Calculated properties

When GaN with 50% cation-site In doping in the layered-hexagonal (h-BN-type) phase, layers held planar (stress-free, Ga₂₄In₂₄N₄₈ SQS supercell, one configuration) is calculated with LDA (remark: not checked against measurements), the a-axis lattice constant is 3.485 Å and the unit-cell dimension along the c axis is 4.802 Å.
When perovskite SrTiO3 with 1 Zn for Ti and 2 La for Sr in 8 formula units (lowest arrangement found, stress-free, space group P1, pseudocubic axes a ≤ b ≤ c) is calculated with PBEsol (remark: not checked against measurements), the a-axis lattice constant is 3.894 Å, the b lattice parameter is 3.902 Å, the length of lattice vector c is 3.913 Å, the V_f.u. is 59.45 Å³, the average bond angle at the anions bridging octahedra is 164.7 degrees and the maximum angular distortion of the unit cell from 90° is 0.2 degrees.
When wurtzite ZnO with Na on 4.17% of the cation sites and In on 4.17% of the cation sites (stress-free, one quasi-random Zn44Na2In2O48 cell) is calculated with HSE06 (remark: not checked against measurements), the a-axis lattice constant is 3.277 Å and the unit-cell dimension along the c axis is 5.244 Å.
We ran LDA on Pca2₁ HfO₂ with Lu on 3.12% and Nb on 3.12% of the cation sites (stress-free, Hf₃₀LuNbO₆₄ SQS supercell, one configuration) (remark: not checked against measurements) and found that its a-axis lattice constant is 5.184 Å, its unit-cell parameter b is 4.979 Å and its unit-cell dimension along the c axis is 5.000 Å.
When YNi₁₂B₆ [R3̄m, #166] is calculated with r2SCAN, the lattice parameter a (hexagonal setting) is 9.419 Å and the c_hex is 7.313 Å.
When a zb-Al₀.₆₇Sc₀.₃₃N supercell with Zn substituted at 12.5% of the cation positions and 4.17% of the N positions emptied to compensate (stress-free, Al₂₆Sc₁₆Zn₆N₄₆ SQS supercell, one configuration) is calculated with PBEsol (remark: not checked against measurements), the a-axis lattice constant is 4.562 Å.
We ran LDA on polar orthorhombic Hf₀.₅Zr₀.₅O₂ (space group 29) with cation-site Ga at 6.25% and compensating O vacancies on 1.56% of the O sublattice ((001) film, +2% epitaxial strain, one Hf₁₅Zr₁₅Ga₂O₆₃ SQS supercell) (remark: not checked against measurements) and found that its a-axis lattice constant is 5.289 Å, its unit-cell parameter b is 5.085 Å and its unit-cell dimension along the c axis is 4.950 Å.
When the Ruddlesden-Popper phase Ba₂ZrO₄ (P42/ncm, fully optimized at zero pressure, axes referred to the Ruddlesden-Popper aristotype, a ≤ b) is calculated with LDA (remark: this method missed its lab check; functionals give different space groups), the a-axis lattice constant is 4.141 Å, the b lattice parameter is 4.141 Å, the length of lattice vector c is 13.208 Å and the V_f.u. is 113.25 Å³.
When a random wurtzite Al0.5In0.5N alloy is calculated with r2SCAN, the lattice parameter (a) is 3.319 Å, the lattice constant c is 5.358 Å, the mean d(Al-N) is 1.922 Å and the mean d(In-N) is 2.143 Å.
We ran LDA on layered hexagonal (held flat) Al0.67Sc0.33N with compensating vacancies on 4.17% of the cation sites and compensating vacancies on 4.17% of the N sites (stress-free, Al₃₀Sc₁₆N₄₆ SQS supercell, one configuration) and found that its a-axis lattice constant is 3.417 Å and its unit-cell dimension along the c axis is 4.222 Å.
When (Mg, Hf) co-doped layered hexagonal AlN with 16.7% Mg and 16.7% Hf on the cation sites, layers held flat (stress-free, Al₃₂Mg₈Hf₈N₄₈ SQS supercell, one configuration) is calculated with LDA (remark: not checked against measurements), the a-axis lattice constant is 3.395 Å and the unit-cell dimension along the c axis is 4.235 Å.
We ran LDA on La- and F-doped o-HfO₂ (Pca2₁), La on 6.25% of cation sites and F on 3.12% of anion sites (stress-free, Hf₃₀La₂O₆₂F₂ SQS supercell, one configuration) (remark: not checked against measurements) and found that its a-axis lattice constant is 5.216 Å, its unit-cell parameter b is 5.021 Å and its unit-cell dimension along the c axis is 5.046 Å.
When Ruddlesden-Popper Sr4Ti3O10 ((001) film at -3% biaxial strain, space group Cmce, the ideal Ruddlesden-Popper cell's axes a ≤ b) is calculated with PBEsol (remark: not checked against measurements; the Ruddlesden-Popper cell can't hold tilts that may lower it), the a-axis lattice constant is 3.770 Å, the b lattice parameter is 3.770 Å, the length of lattice vector c is 28.779 Å, the V_f.u. is 204.52 Å³ and the average bond angle at the anions bridging octahedra is 167.7 degrees.
When cerium-doped ZrO₂ in the polar Pca2_1 phase, Ce on 12.5% of cation sites ((111) film, -2% epitaxial strain, one Zr₂₈Ce₄O₆₄ SQS supercell) is calculated with r2SCAN+rVV10 (remark: not checked against measurements), the a-axis lattice constant is 5.255 Å, the unit-cell parameter b is 5.083 Å and the unit-cell dimension along the c axis is 5.122 Å.
When Ge-substituted rutile TiO₂ (1 Ge_Ti per 8-f.u. cell) ((101) epi layer, fully strained to SnO₂, sp. gr. P1, a, b, c directions of the ideal rutile cell) is calculated with PBEsol (remark: not checked against measurements), the a-axis lattice constant is 4.772 Å, the b lattice parameter is 4.769 Å, the length of lattice vector c is 2.912 Å, the V_f.u. is 33.07 Å³ and the maximum angular distortion of the unit cell from 90° is 3.8 degrees.
We ran PBEsol on Hf₂Si [I4/mcm, #140] and found that its cell parameter a is 6.5096 Å and its length of lattice vector c is 5.1461 Å. Experiment gives it a = 6.48, c = 5.21 Å (tetragonal).